Calculations on the silver–nitrogen complex (Ag<sub>Zn</sub>–N<sub>O</sub>) in ZnO (q = +1, S = 1/2, approximate Cs symmetry) with PBEsol on HSE06 geometries (remark: this charge is never the stable one; the ground state is unsure) yield a net spin on all the Ag atoms of 0.02 electrons, a net spin on all the N atoms of 0.71 electrons, a net spin on all the O atoms of 0.28 electrons and a net spin on all the Zn atoms of 0.00 electrons.